First-principles data

Formula; Symmetry; System; Functional; Remark; Result
K5AuI4; C2/m; -; GW (G0W0@HSE06); -; calculated E_gap 5.74 eV
intermetallic Sc2IrCu; Fm-3m, cubic; -; PBEsol; -; room-temperature resistivity 13.4 uOhm cm
intermetallic Ta4Ti3; P6/mmm, hexagonal; -; SevenNet-l3i5 (machine-learned potential); -; mean atomic volume 17.7 Å³/atom
C6Si5W; P3m1, trigonal; -; HSE06; -; mean atomic volume 10.7 Å³/atom
Sr3Bi2; P-3m1; -; vdW-DF3-opt2; -; mean atomic volume 39.6 Å³/atom
MgGa2Se2STe; P1; -; PET-OMat-S (machine-learned potential); -; "isotropic aggregate VS 2.066 km/s; θD from the mean sound velocity 227.0 K"
As3GaIn5PSb2; P1, triclinic; -2.4% biaxial strain parallel to (010); PET-MAD-S 1.6 (machine-learned potential); without LO-TO splitting; maximum zone-center phonon frequency (no LO-TO splitting) 311 cm⁻¹
ClF3Pt2Te2; P1, triclinic; -; rVV10; -; mean atomic volume 20.7 Å³/atom